First-principles data

| Formula | System | Method | Remark | Complexation free energy at 25 °C (reactant complex minus separated reactants) [kJ/mol] | Free energy of the In–F bond-forming transition state TS1 relative to the isolated reactants at 25 °C [kJ/mol] | Free-energy difference at 25 °C (first intermediate, with the bond intact and a non-water entering group attached to the metal, minus separated reactants) [kJ/mol] | ΔG‡ of TS2 (2 H transfers) measured from the separated reactants at 25 °C [kJ/mol] | Second-intermediate free energy referenced to the free reactants (bond not yet broken, entering group other than water bonded to the metal, 25 °C) [kJ/mol] | ΔG‡ for In-O bond cleavage via TS3 measured from the separated reactants at 25 °C [kJ/mol] |
|---|---|---|---|---|---|---|---|---|---|
| In–O bond cleavage by HF in the indium silicate cluster model In(OH)$_2$(H$_2$O)-OSi(OH)$_3$ in aqueous solution | 3 additional explicit water molecules, 1 M etchant, pathway in which the metal first binds the incoming group | ωB97M-V/SMD//B3LYP-D4 | this method missed its lab check; includes the metal's uptake of water; the metal may hold too few waters; forms with a further bridge, which can be much lower, were left out | -39.6 | -22.6 | -55.9 | -25.0 | -36.5 | -18.8 |